DFT results

r2SCAN+rVV10 gives LuTa6Cl18 [R-3] a mean Lu Bader volume of 13.3 Å^3, a mean Ta Bader volume of 13.6 Å^3 and a mean Cl Bader volume of 27.0 Å^3.